{"formula": "BaAg4Te3", "sg": "P4/mmm", "xc": "r2SCAN+rVV10", "band-gap shift per unit pressure [meV/GPa]": -49.2, "calculated bandgap volume deformation potential αV [eV]": 2.41, "calculated aV (lowest direct gap) [eV]": 2.74, "modulus of hydrostatic compression [GPa]": 49.0}
{"formula": "barium yttrium copper telluride BaYCuTe3", "sg": "Cmcm", "xc": "r2SCAN+rVV10", "band-gap shift per unit pressure [meV/GPa]": -48.0, "calculated bandgap volume deformation potential αV [eV]": 2.00, "calculated aV (lowest direct gap) [eV]": 0.73, "modulus of hydrostatic compression [GPa]": 41.7}
{"formula": "Y(HSeO3)(SeO3)·2H2O", "sg": "P212121", "xc": "r2SCAN+rVV10", "band-gap shift per unit pressure [meV/GPa]": -3.2, "calculated bandgap volume deformation potential αV [eV]": 0.12, "calculated aV (lowest direct gap) [eV]": 0.15, "modulus of hydrostatic compression [GPa]": 37.1}
{"formula": "SrAu2SiTe4", "sg": "I222", "xc": "r2SCAN+rVV10", "band-gap shift per unit pressure [meV/GPa]": -293, "calculated bandgap volume deformation potential αV [eV]": 7.62, "calculated aV (lowest direct gap) [eV]": 7.62, "modulus of hydrostatic compression [GPa]": 26.0}
{"formula": "strontium lanthanum vanadium oxide Sr2LaV3O9", "sg": "C2/m", "xc": "r2SCAN+U", "band-gap shift per unit pressure [meV/GPa]": -17.8, "calculated bandgap volume deformation potential αV [eV]": 3.30, "calculated aV (lowest direct gap) [eV]": 2.97, "relative change in magnetic moment per unit volumetric strain, (dM/M)/(dV/V)": 0.37, "modulus of hydrostatic compression [GPa]": 185}
{"formula": "K3VO8", "sg": "I-42m", "xc": "r²SCAN", "band-gap shift per unit pressure [meV/GPa]": 3.1, "calculated bandgap volume deformation potential αV [eV]": -0.12, "calculated aV (lowest direct gap) [eV]": -0.44, "modulus of hydrostatic compression [GPa]": 39.1}
{"formula": "nickel gallium chloride NiGa2Cl8", "sg": "C2/c", "xc": "r2SCAN+U+rVV10", "band-gap shift per unit pressure [meV/GPa]": -35.7, "calculated bandgap volume deformation potential αV [eV]": 0.44, "calculated aV (lowest direct gap) [eV]": 0.22, "relative change in magnetic moment per unit volumetric strain, (dM/M)/(dV/V)": 0.00, "modulus of hydrostatic compression [GPa]": 12.3}
{"formula": "C3H10CdCl3N", "sg": "Pnma", "xc": "r2SCAN+rVV10", "band-gap shift per unit pressure [meV/GPa]": 91.4, "calculated bandgap volume deformation potential αV [eV]": -1.42, "calculated aV (lowest direct gap) [eV]": -1.42, "modulus of hydrostatic compression [GPa]": 15.5}
{"formula": "sodium indium sulfide Na5InS4", "sg": "P2_1/m", "xc": "r²SCAN", "band-gap shift per unit pressure [meV/GPa]": 18.6, "calculated bandgap volume deformation potential αV [eV]": -0.47, "calculated aV (lowest direct gap) [eV]": -0.47, "modulus of hydrostatic compression [GPa]": 25.5}
{"formula": "Zr6Rb4CCl18", "sg": "C2/m", "xc": "r2SCAN+rVV10", "band-gap shift per unit pressure [meV/GPa]": -25.2, "calculated bandgap volume deformation potential αV [eV]": 0.39, "calculated aV (lowest direct gap) [eV]": 0.30, "modulus of hydrostatic compression [GPa]": 15.3}
{"formula": "rhombohedral SmOF", "xc": "r²SCAN", "remark": "4f levels left out", "band-gap shift per unit pressure [meV/GPa]": 11.1, "calculated bandgap volume deformation potential αV [eV]": -1.56, "calculated aV (lowest direct gap) [eV]": -1.56, "modulus of hydrostatic compression [GPa]": 141}
{"formula": "Rb2Bi(ClO4)5", "sg": "P-1", "xc": "r²SCAN", "band-gap shift per unit pressure [meV/GPa]": 72.9, "calculated bandgap volume deformation potential αV [eV]": -1.08, "calculated aV (lowest direct gap) [eV]": -1.07, "modulus of hydrostatic compression [GPa]": 14.8}